| Crystal | System | Method | Smallest bond length r(Ba–O) to a ligand carboxyl group [Å] | Longest bond distance between Ba and a carboxyl O of the ligand [Å] | Bond length from Ba to the ligand's alcohol OH [Å] | Shortest Ba–OH2 bond length [Å] | d_max(Ba–OH2) [Å] |
|---|---|---|---|---|---|---|---|
| aqueous-phase [Ba(C₆H₅O₇)(H₂O)₅]− | distorted dodecahedral, singlet, ligand bound by 1 alcohol OH and 2 carboxyl O, protonated at coordinated alcohol O; ligand, in any protonation state: citrate | B3LYP-D4/C-PCM with no outer waters | 2.747 | 2.799 | 2.760 | 2.800 | 2.850 |